DFT results

According to r2SCAN meta-GGA, ZnSiN2 (R-3m) (+1% uniaxial strain along [11-20]) has a ΔE vs. the undeformed cell of 1.238 meV/atom and a tension-positive uniaxial stress of 4.713 GPa.
According to BEEF-vdW, Si$_{6}$CSn$_{2}$Ge$_{3}$ (C2) (+1.6% biaxial strain in the (001) plane) has a ΔE vs. the undeformed cell of 5.041 meV/atom and an average in-plane stress (tensile positive) of 2.366 GPa.
According to PET-OMat-S (machine-learned potential), NiPtCo$_{2}$ (I4/mmm) (-3% biaxial strain in the (100) plane) has a ΔE vs. the undeformed cell of 16.12 meV/atom and an average in-plane stress (tensile positive) of -6.975 GPa.
At the MS1 level, Ga$_{2}$AlAg$_{3}$O$_{6}$ (C2/m) (+1% uniaxial strain along [001]) shows a ΔE vs. the undeformed cell of 0.795 meV/atom and a tension-positive uniaxial stress of 2.405 GPa.